DFT results

amorphous InGaZnO4 of low density (5.24 g/cm³), In atom (bonded to 4 O at 2.01 to 2.17 Å), defect-free, quenched sample 2
functional: r2SCAN with semicore states
remark: such values missed their lab check, which had only other elements; a learned potential made the glass
quadrupole coupling C_Q of ¹¹⁵In: 300 MHz